First-principles data

Crystal & Symmetry & System & Method & Result \\
\hline
Sr2CoNpO6 & P21/c & - & r²SCAN+U & electron density-of-states effective mass 6.9 m₀; 300 K effective density of conduction-band states N$_C$ 4.5e+20 per cm³; spacing of the two lowest conduction bands in the spin channel of the CBM 0.00 eV; separation between the spin-up and spin-down conduction band minima 0.05 eV; hole eff. mass 8.8 m₀; hole density-of-states effective mass 8.5 m₀ \\
Mn$_2$CrVSe$_6$ & #146 & - & r2SCAN & d$_{NN}$(V–Se) 2.53 Å; d$_{NN}$(Cr–Se) 2.54 Å; d$_{NN}$(Mn–Se) 2.55 Å \\
Ba3CoSb2O9 & P-3m1 & - & r²SCAN+U shifted to the HSE06 gap & long-wavelength refractive index 2.06; high-frequency dielectric constant 4.25; n(589 nm) 2.15; birefringence in the long-wavelength limit 0.023; Δn at 589 nm 0.027; E$_{onset}$ (direct absorption, α = 1/μm) 2.55 eV \\
BiAuS$_2$ & #166 & - & r²SCAN+rVV10 shifted to the HSE06 gap & index of refraction at 589 nm for light polarized perpendicular to the c-axis 3.25; index of refraction for c-polarized light (589 nm) 3.44 \\
PuAcLi$_{2}$F$_{8}$ & I$\bar{4}$, No. 82 & - & r²SCAN+U & d$_{NN}$(Li–F) 1.90 Å; d$_{NN}$(Pu–F) 2.37 Å; d$_{NN}$(Ac–F) 2.48 Å \\
Ti$_2$MoNi & #123 & - & r2SCAN & C11 249 GPa; C12 165 GPa; C13 106 GPa; C33 287 GPa; C44 33.3 GPa; C66 43.3 GPa \\
CdGa$_2$Cl$_8$ & #12 & - & r²SCAN+rVV10 shifted to the HSE06 gap & refractive index along the b axis at 589 nm 1.74; refractive index (589 nm, 31° from c) 1.78; n (λ = 589 nm, E at 26° to a) 1.80 \\
Ni$_4$Cu$_9$Al$_{11}$ & #65 & - & r2SCAN & real relative permittivity (n² − k²) at 633 nm -5.9; imaginary part of the relative permittivity at 633 nm 35 \\
AuIrTe$_2$ & #166 & Mössbauer hyperfine parameters of 193Ir & r²SCAN+rVV10 & Ir IS vs. Ir metal -0.42 mm/s \\
Pd$_{12}$ZnSb$_3$ & #123 & - & r2SCAN & incompressibility 161 GPa \\
ScNb2C2 & C2/c & - & r2SCAN & zz component of the Sc electric-field-gradient tensor in its principal axis system -1.29 ×10²¹ V/m²; asymmetry parameter η of the Sc EFG tensor 0.74; absolute value of the nuclear quadrupole coupling constant of scandium 6.86 MHz; highest ν$_{NQR}$(Sc) 1.39 MHz; zz component of the C electric-field-gradient tensor in its principal axis system -0.95 ×10²¹ V/m²; asymmetry parameter η of the C EFG tensor 0.66 \\
Y$_6$C$_2$NS$_3$ & #12 & - & r2SCAN & ε$_2$^inter(0.5 eV) 1.0; ε$_2$^inter(0.75 eV) 0.27; ε$_2$^inter(1 eV) 0.13; ε$_2$^inter(1.25 eV) 0.14; ε$_2$^inter(1.5 eV) 0.71; ε$_2$^inter(2 eV) 5.0 \\